formula	space group	case	method	remark	result
0.25 ML O(hcp)/Ru(0001)-(2×2)	-	surface Ru atom (bonded to 9 Ru, and to Si of the adsorbate; 1.2 Å below the adsorbate-free surface's top heavy atom) beside reacted SiI4 (split into ISi (on O and Ru) and 3 × I (on Ru)), θ = 0.99 nm⁻²	r2SCAN on r2SCAN+rVV10 geometries	other products may be lower	Q_Bader of Ru (ground state) -0.26 e; net Bader charge of the core-ionized ruthenium atom, core-hole charge included -0.55 e
Ti3SiC2	P6_3/mmc, No. 194	Ru substituting for Ti, energetically preferred site among the inequivalent ones	r2SCAN	-	QTAIM atomic charge q(Ru) 0.03 e; μ(Ru) 0.0 Bohr magnetons; defect relaxation volume -3.8 Å^3; shortest ruthenium-carbon distance 2.15 Å; shortest ruthenium-silicon distance 2.54 Å
amorphous Si3N4 with one added Ru atom	-	defect charge 0, energetically preferred site of each cell, arithmetic mean over cells	r2SCAN	a learned potential made the glass; the guest binds to a flaw of the glass in some cells	electrons lost by Ru according to Bader charge analysis 0.09 e; total magnetization 1.5 Bohr magnetons
Ta2N	P-31m	interstitial Ru	r2SCAN	-	QTAIM atomic charge q(Ru) -1.21 e; μ(Ru) 0.0 Bohr magnetons; defect relaxation volume 16.6 Å^3; shortest ruthenium-tantalum distance 2.39 Å; shortest ruthenium-nitrogen distance 2.57 Å
W	Im-3m, No. 229	Ru diffusion via vacancies, W-site substitutional–vacancy pair, vacancy also on the W site	r2SCAN	-	Bader charge on Ru at the saddle point -0.80 e; local magnetic moment on Ru in the transition state 0.0 Bohr magnetons; saddle-point relaxation volume -6.9 Å^3; minimum Ru-W distance at the transition state 2.65 Å
amorphous TiB2 with one added Ru atom	-	relaxed from the largest voids, site-averaged	r2SCAN	a learned potential made the glass	Bader effective charge of Ru at its stable site, positive for electron loss -0.23 e; volume enclosed by the zero-flux surfaces around Ru at its equilibrium site 15.3 Å^3; μ(Ru) at the equilibrium site 0.0 Bohr magnetons; dNN of Ru at its relaxed site 2.11 Å
molybdenum carbide MoC	P-6m2, No. 187	Ru substituting for C	r2SCAN	-	QTAIM atomic charge q(Ru) -0.40 e; μ(Ru) 0.0 Bohr magnetons; defect relaxation volume 14.3 Å^3; shortest ruthenium-molybdenum distance 2.28 Å; shortest ruthenium-carbon distance 2.33 Å
vanadium nitride VN	P-6m2, No. 187	Ru_i diffusion	r2SCAN	-	Q_Bader(Ru), lowest-energy state 0.53 e; μ(Ru) in the lowest-energy state 0.0 Bohr magnetons; ground-state relaxation volume 21.9 Å^3; closest Ru-N contact in the lowest-energy structure 1.95 Å; closest Ru-V contact in the lowest-energy structure 2.13 Å